Computed values

crystal & case & method & partial charge of the reacting Ru atom at the transition state from Bader analysis [e] & partial charge of the reacting O atom at the transition state from Bader analysis [e] & partial charge of the reacting Hf atom at the transition state from Bader analysis [e] & partial charge of the reacting Cl atom at the transition state from Bader analysis [e] \\
\hline
(2×2) oxygen-covered Ru(0001) surface (¼ ML in threefold hcp sites) & reaction HfCl4 → HfCl3* + Cl* at a full inhibitor layer of (dimethylamino)trimethylsilane (bound by SiMe3(NMe2) → SiC3H9* + C2H6N*; 1.1 per nm²), less one molecule per cell,, 1.76 nm² supercell & r2SCAN+rVV10 & 0.27 & -1.12 & 2.34 & -0.54 \\